We ran DFT (PBEsol) on the (11-20) ordered Hf0.5Zr0.5 surface (space group P-6m2) (7.9 Å thick) and found that its surface energy is 1.92 J/m².